{"formula": "As2AuBa2Li", "sg": "P-6m2", "case": "under biaxial strain of +1% in the (10-10) plane", "xc": "DFT-PBEsol", "density of states within about 0.2 eV of the Fermi level [states/eV per atom]": 0.024, "energy relative to the unstrained cell [meV/atom]": 1.530, "mean in-plane stress, positive in tension [GPa]": 0.922}
{"formula": "L12 ZrPt3", "sg": "Pm-3m", "experiment": "ZrPt3 (P63/mmc): formation enthalpy = -552 kJ/mol (298 K)", "xc": "optB88-vdW", "formation energy [eV/atom]": -1.07}